With rev-vdW-DF2, we obtain for CCCCC(ads) → CCCC(ads) + C(ads) on Si-terminated NbSi2(10-12) (remark: not checked against measurements) a reaction energy for separately adsorbed reactants and products of -0.47 eV.
Calculations on a rutile TiO2 supercell (8 formula units) with 4 Ge substituting for Ti (T = 0 K, constant strain, monodomain, one unstressed quasi-random cell of Cm symmetry, axes as in the ideal rutile cell with a ≤ b) with PBEsol (remark: the same calculation in r2SCAN+rVV10 missed its lab check; the cell is polar, so this may be a frozen ferroelectric's response; undoped rutile TiO2 comes out much too soft) yield an average total (electronic + ionic) dielectric constant of 43.3, a static dielectric constant along a of 45.3, a static dielectric tensor component εbb of 45.3 and a total (ionic + electronic) dielectric constant in the c direction of 39.3.
With ωB97M-V/SMD//B3LYP-D4, we obtain for the aqueous cleavage of the Si-N bond of Si(OSi(OH)3)(OH)2-NHSiH3 (a cluster model of nitride with silica on it) by HF (3 added explicit waters, c(etchant) = 1 mol/L, along the associative path) (remark: this method missed its lab check) a Gibbs energy change ΔG for forming the prereaction complex from the separated reactants at 25 °C of 21.1 kJ/mol, a relative Gibbs energy of TS1 (Si-F formation, 25 °C, separated reactants taken as zero) of 36.2 kJ/mol, a G_rel of the intermediate (adduct, 25 °C, separated reactants as reference) of -18.2 kJ/mol, a Gibbs energy of the Si–N cleavage transition state (TS2) at 25 °C measured from the reactants at infinite separation of -6.7 kJ/mol and a G(product complex) − G(separated reactants) at 25 °C of -36.3 kJ/mol.
Calculations on HNEtMe adsorbed on α-quartz SiO2(0001) with 9.7 geminal silanols per nm² (coverage 0.70 per nm², intact) with r²SCAN+rVV10 (remark: at best metastable, as a reacted form is lower in r2SCAN+rVV10) yield an adsorbate net charge from Bader analysis of 0.13 e and an adsorbate-induced shift of the vacuum level of -0.81 eV.